Computed values

We ran optB88-vdW//rev-vdW-DF2 on the (100) facet of TiN, N/Ti-terminated, with adsorbed NH (1.07 nm² cell) (remark: not checked against measurements; lies above a mixture of thinner and denser layers in rev-vdW-DF2) and found that its adsorbate formation energy averaged over the layer, 5.6 nm⁻², with chemical potentials set by NH₃(g) and H₂(g) is 0.68 eV.

When the gas-phase dissociative electron attachment e⁻ + TiClBr → TiCl⁻ + Br is calculated with ωB97M-V//ωB97X-D3(BJ) (remark: not checked against measurements), the thermochemical threshold E_th(0 K) is 3.13 eV.

We ran ωB97X-D3(BJ) on gaseous AlH(NEtMe) (name: (ethylmethylamido)hydridoaluminium) and found that its Hirshfeld charge of the aluminum atom is 0.32 e, its Hirshfeld charge of the monatomic H ligand on the Al center is -0.16 e, its Hirshfeld charge of the ethylmethylamido group is -0.16 e, its net Hirshfeld spin population at the Al site is 0.79, its Hirshfeld spin density on the terminal H of the central Al atom is 0.11 and its Hirshfeld spin on the ethylmethylamide ligand is 0.10.

When the reaction O-H* + Ru(dmbd)(CO)3 → O-Ru(CO)3(dmbd·H)* (Ru(dmbd)(CO)3 = tricarbonyl(2,3-dimethylbutadiene)ruthenium) at a full inhibitor layer of bis(dimethylamino)dimethylsilane (bound by SiMe2(NMe2)2 + H* → SiC4H12N* + C2H7N; 2.1 per nm²), less one molecule per cell, on amorphous SiO₂ surface bearing 4.1 OH groups per nm² (1.45 nm² cell, gas at 10 Pa) is calculated with transition-state theory on r2SCAN+rVV10 (remark: not checked against measurements; one patch of a glass that a learned potential made; the reference layer relaxed to a lower form; the slab has a lower form; with estimated vibrations), the log10 of the net rate per site in s⁻¹ at 150 °C, ignoring competing reactions is -21.5, the log10 of the net rate per site in s⁻¹ at 250 °C, ignoring competing reactions is -18.1 and the log10 of the net rate per site in s⁻¹ at 350 °C, ignoring competing reactions is -15.8.

We ran RPBE//rev-vdW-DF2 on BF* + * → B* + F* on Mo(110), with * a surface site and found that its E_a from the adsorbed reactant is 1.54 eV.

We ran scalar-relativistic PBE0 on an isolated pair of neutral Ag and Cd atoms (lowest electronic state found, head-on collision, by centre-of-mass energy) (remark: not checked against measurements) and found that its minimum internuclear distance at a collision energy of 1 eV is 2.156 angstrom, its minimum internuclear distance at a collision energy of 3 eV is 1.988 angstrom, its minimum internuclear distance at a collision energy of 10 eV is 1.749 angstrom, its minimum internuclear distance at a collision energy of 30 eV is 1.506 angstrom, its minimum internuclear distance at a collision energy of 100 eV is 1.224 angstrom and its minimum internuclear distance at a collision energy of 300 eV is 0.960 angstrom.

We ran LAK on r2SCAN geometries on an O atom (bonded to 2 In and 2 Zn; 3.79 Å from the defect) at interstitial H (charge -1; as a hydroxyl; nearest metals Zn at 2.4 Å, Zn at 2.4 Å, Zn at 2.5 Å, Ga at 2.8 Å and In at 3.0 Å) in amorphous In-Ga-Zn oxide (In:Ga:Zn = 1:1:2) (remark: such values missed their lab check; a learned potential made the glass; it may ionize in a larger cell; metals trap two of the electrons, and in HSE06 such forms are almost never as stable as charge +1) and found that its ¹⁷O C_Q is -1.90 MHz.

When PdZr₂Sb₃ (space group #115) (r2SCAN structure) is calculated with r2SCAN with spin–orbit coupling, the ρ₀λ product along a (constant mean free path approximation) is 15.2 ×10⁻¹⁶ Ω m², the (ρ₀λ)_c, constant mean free path is 76.6 ×10⁻¹⁶ Ω m² and the ρλ product (constant mean free path, from the direction-averaged conductivity) is 20.7 ×10⁻¹⁶ Ω m².

When NiTaB (space group #63) (r2SCAN structure, axes c < a < b) is calculated with PBEsol, the ρ₀λ product along a (constant mean free path approximation) is 11.1 ×10⁻¹⁶ Ω m², the ρλ along the b axis at constant λ is 40.1 ×10⁻¹⁶ Ω m², the (ρ₀λ)_c, constant mean free path is 14.0 ×10⁻¹⁶ Ω m² and the ρλ product (constant mean free path, from the direction-averaged conductivity) is 16.1 ×10⁻¹⁶ Ω m².

When an O atom (bonded to 2 In, 1 Ga and 1 Zn; 3.54 Å from the defect) at an O vacancy (charge +2; the missing O was bonded to 2 In and 1 Ga; nearest metals Ga at 2.4 Å, In at 2.5 Å, In at 2.5 Å, Ga at 3.0 Å and Zn at 3.1 Å) in glassy InGaZnO₄ is calculated with HSE06 on r2SCAN geometries (remark: such values missed their lab check; a learned potential made the glass), the ¹⁷O C_Q is 3.77 MHz.

When N substituting for Pd in an off-center position in Al₃Pd₂ (space group #164) is calculated with RPBE + defect scattering theory (remark: not checked against measurements), the average residual resistivity per at.% over crystal directions, dilute limit is 26.1 μΩ cm per at.%.

When the gas-phase reaction PdCp(allyl) + NH3 → Pd(allyl)(NH2) + CpH is calculated with ωB97M(2)//PBE0-D3(BJ) (remark: not checked against measurements), the reaction enthalpy at 298 K is 147.4 kJ/mol.

When the gas-phase reaction [Ca(OMe)2]2 → 2 Ca(OMe)2 is calculated with PBE0-D3(BJ) (remark: not checked against measurements), the ΔH_diss(298 K) is 231.2 kJ/mol and the reaction entropy at 298 K and 1 bar is 145 J/(mol K).

When the reaction N-[C3H7Cl2Si]* + MoCl5 → N-MoCl4* + [C3H7Cl2Si]Cl at a full inhibitor layer of trichloro(propyl)silane (bound by Si(nPr)Cl3 + H* → SiC3H7Cl2* + HCl; 2.6 per nm²) on amorphous Si₃N₄ surface with 4.3 NH₂ nm⁻² and 4.3 NH nm⁻² (1.16 nm² cell) is calculated with HSE06-D3(BJ)//r2SCAN+rVV10 (remark: not checked against measurements; from a constrained structure, not a true saddle; its edge-sharing tetrahedra may be unusually reactive; one patch of a glass that a learned potential made; the slab has a lower form), the E_TS relative to the separated reactants is 2.85 eV.

We ran PBE0-D3(BJ)//ωB97X-D3(BJ) on gaseous Mo(NtBu) (name: (tert-butylimido)molybdenum) (remark: not checked against measurements) and found that its VDE (anion) is 0.67 eV.

We ran rev-vdW-DF2 on an adlayer of CH on Ni(111) (0.85 nm² cell) (remark: not checked against measurements) and found that its adsorbate formation energy averaged over the layer, 14.2 nm⁻², with chemical potentials set by CH₄(g) and H₂(g) is 1.46 eV, its adsorbate formation energy averaged over the layer, 15.3 nm⁻², with chemical potentials set by CH₄(g) and H₂(g) is 1.54 eV, its adsorbate formation energy averaged over the layer, 16.5 nm⁻², with chemical potentials set by CH₄(g) and H₂(g) is 1.64 eV and its adsorbate formation energy averaged over the layer, 18.9 nm⁻², with chemical potentials set by CH₄(g) and H₂(g) is 1.80 eV.

When a Cl atom (bonded to Ti of the surface) of reacted ClF3 (split into Cl (on Ti) and 3 × F (on Ti)) on clean C54-TiSi₂(001) slab (coverage 0.64 per nm²) is calculated with r2SCAN ΔSCF on r2SCAN+rVV10 geometries (remark: its lab check passed, but had no case like this; the thin slab distorts; the surface is metastable, as it has a lower form; other products may be lower), the Cl 2p3/2 core-electron binding energy (CEBE) from E_F on a scale anchored to one measured line is 197.97 eV.

We ran LAK on r2SCAN geometries on an H atom (of a hydroxyl; nearest O at 0.994 and 1.78 Å; its O has Ga at 1.95 Å (which has 5 O), Ga at 2.03 Å (6 O), In at 2.32 Å (5 O)) at interstitial H (charge +1; as a hydroxyl; nearest metals Ga at 2.5 Å, Ga at 2.6 Å, Ga at 2.6 Å, In at 2.8 Å and In at 2.9 Å) in amorphous In-Ga oxide (In:Ga = 2:1) (remark: such values missed their lab check, which had only other elements; a learned potential made the glass) and found that its ²H quadrupole coupling constant C_Q is 0.204 MHz and its quadrupolar asymmetry is 0.04.

When the gas-phase addition MoO2I2 + H2 → Mo(OH)2I2 is calculated with transition-state theory with Eckart tunneling on ωB97M-V//ωB97X-D3(BJ) (remark: not checked against measurements; needs a change of spin, so may be far slower; may be far slower at low pressure; a path in another spin may be far faster), the log10 of the singlet-channel reaction efficiency k/k_coll at 100 °C in the high-pressure limit is -31.8, the log10 of the singlet-channel reaction efficiency k/k_coll at 200 °C in the high-pressure limit is -27.1, the log10 of the singlet-channel reaction efficiency k/k_coll at 300 °C in the high-pressure limit is -23.3 and the log10 of the singlet-channel reaction efficiency k/k_coll at 400 °C in the high-pressure limit is -20.6.

When a Ga atom (with a share of the trapped electrons; neighbours O at 1.87, 1.88 and 1.95 Å; nearest metal Ga at 2.44 Å; 1.71 Å from the defect) at an O vacancy holding one H (charge -1; as H on metal; the missing O was bonded to 3 Ga; nearest metals Ga at 1.5 Å, Ga at 1.7 Å, Ga at 2.2 Å, Ga at 2.9 Å and Ga at 3.4 Å) in glassy Ga₂O₃ is calculated with LAK on r2SCAN geometries (remark: such values missed their lab check; a learned potential made the glass; metals trap two of the electrons, and in HSE06 such forms are almost never as stable as charge +1; includes a lasting rearrangement of the glass; the sign means little, as η is near 1), the gallium-71 quadrupolar coupling C_Q is 23.4 MHz and the quadrupolar asymmetry is 0.90.

When perovskite CaTiO₃:La,N (1 La_Ca + 1 N_O per 8 f.u.) (lowest arrangement found, stress-free, space group P1) is calculated with HSE06 on r2SCAN+rVV10 geometries (remark: not checked against measurements), the calculated bandgap energy is 3.17 eV.

We ran TASK on an O vacancy near the interface of amorphous Al2O3 on amorphous InGaZnO4 (5.1 Å into the amorphous Al2O3 from interface 2, at a site bonded to 3 Al) (remark: one site in one model; one charge is only metastable; includes a wider rearrangement of the stack; not converged with the cell's size; a lower structure may be missing; the same calculation in HSE06 missed its lab check) and found that its ε(+2/+1) − E_VBM, a-InGaZnO₄ is 4.52 eV and its ε(+2/0) − E_VBM, a-InGaZnO₄ is 3.50 eV.

When a Ga atom (bonded to 4 O; to 5 O without the defect; 2.37 Å from the defect) at an O vacancy holding two H (charge +2; as one H on metal and a hydroxyl; the missing O was bonded to 2 In, 1 Ga and 1 Zn; nearest metals Zn at 1.9 Å, In at 2.2 Å, Ga at 2.4 Å, In at 2.6 Å and Zn at 3.2 Å) in amorphous In-Ga-Zn oxide (In:Ga:Zn = 2:1:2) is calculated with LAK on r2SCAN geometries (remark: such values missed their lab check; a learned potential made the glass), the gallium-71 quadrupolar coupling C_Q is -25.0 MHz.

When the aqueous conversion of [Zn(C2H4NO2)(OH)(H2O)3] (octahedral, singlet, ligand bound by 1 amine N and 1 carboxyl O) to [Zn(C2H4NO2)(OH)(H2O)] (tetrahedral, singlet, ligand bound by 1 amine N and 1 carboxyl O) (balanced by liquid water; ligand, in any protonation state: glycinate) is calculated with ωB97M-V/SMD//B3LYP-D4 with no outer waters (remark: not checked against measurements), the standard Gibbs free energy change at 25 °C is -14.3 kJ/mol.

When an yttrium-for-boron substitution (Y_B) in hexagonal BN is calculated with DD-RSH-CAM, the lowest stable defect charge state is -1 e.

When gaseous Zr2(acac)2(OiPr)6 in the saturated vapor over solid Zr2(acac)2(OiPr)6 (molecular crystal, space group P-1, 1 formula unit per primitive cell) is calculated with PBE0-D4//rev-vdW-DF2 (remark: the same calculation in rev-vdW-DF2 missed its lab check on differences between like compounds; melting and decomposition are ignored; this method overstates metal-organics' vapor pressures, on average over tenfold; the volume may be wrong, to judge by measurements), the mol. frac. at temp. where VP is 1 Torr is 1.

When gaseous Mg(NEtMe)(OH) (name: (ethylmethylamido)(hydroxo)magnesium) is calculated with ωB97M-V//ωB97X-D3(BJ) (remark: not checked against measurements), the VIE is 7.46 eV, the ionization energy (adiabatic) is 7.22 eV, the electron affinity E(optimized neutral) − E(optimized anion) is 0.22 eV and the VDE (anion) is 0.82 eV.

We ran HSE06 (partly with r2SCAN force constants) + T-matrix and Boltzmann transport on a vanadium-for-tin substitution in cassiterite (SnO₂) (charge +1, no free-carrier scattering, 1e20 defects/cm³) (remark: the same calculation in r2SCAN missed its lab check on dopants that give free carriers; the change in the bonds probably reaches beyond the atoms calculated; rough, as an atom is too loosely held to be harmonic) and found that its avg. phonon-defect scattering rate (ΔM only, f = 1.5 THz) is 0.24 ns⁻¹, its avg. phonon-defect scattering rate (ΔM only, f = 2 THz) is 0.80 ns⁻¹, its avg. phonon-defect scattering rate (ΔM only, f = 3 THz) is 4.9 ns⁻¹, its avg. phonon-defect scattering rate (ΔM only, f = 4 THz) is 22 ns⁻¹, its avg. phonon-defect scattering rate (ΔM only, f = 6 THz) is 46 ns⁻¹ and its avg. phonon-defect scattering rate (ΔM only, f = 8 THz) is 32 ns⁻¹.

We ran ωB97X-D3(BJ) on the TaF₅···SiF₂ reactant complex on the gas-phase insertion pathway to Ta(SiF₃)F₄ (singlet) and found that its entropy difference ΔS vs. free reactants (298 K, 1 bar) is -160.7 J/(mol K), its Ta···F separation in the additional bonding contact between the reactants is 2.08 angstrom, its Mayer bond index of the additional Ta–F bond joining the two reactants is 0.47 and its Hirshfeld charge of the first reactant fragment is 0.00 e.

When the reaction H* + H* → H2(g) (recombinative desorption) at two top atoms that surface each other across a trough (Ga-H and N-H) on otherwise clean GaN(10-10) (1.32 nm² cell) is calculated with r2SCAN+rVV10, the ΔE_ZPE of activation is -0.12 eV and the zero-point energy correction to the reaction energy to the separated products is -0.23 eV.

We ran LAK on RuHfSi (space group #46) (r2SCAN structure, axes c < a < b) and found that its Sharvin conductance per unit area through the (001) plane is 0.145 ×10¹⁵ S/m², its Sharvin conductance per unit area through the (100) plane is 0.364 ×10¹⁵ S/m², its Sharvin conductance per unit area through the (010) plane is 0.103 ×10¹⁵ S/m², its Sharvin conductance per unit area through the (110) plane is 0.321 ×10¹⁵ S/m², its Sharvin conductance per unit area through the (101) plane is 0.276 ×10¹⁵ S/m² and its Sharvin conductance per unit area through the (011) plane is 0.145 ×10¹⁵ S/m².

When a free-standing (100) film of 6 cation layers cut from body-centred tetragonal (P42/mnm) AlN (indexed on a 5.3 × 5.3 × 3.1 Å cell, bare) is calculated with HSE06 on r2SCAN+rVV10 geometries (remark: not checked against measurements), the γ_surf (mean of both faces) is 1.67 J/m^2, the E_rel (ref. bulk WZ, P63mc) is 349.6 meV per cation, the energy of the crystal that it was cut from relative to the bulk wurtzite (P63mc) phase is 66.8 meV per cation and the vacuum-level difference ΔE_vac between the two sides (absolute value) is 0.00 eV.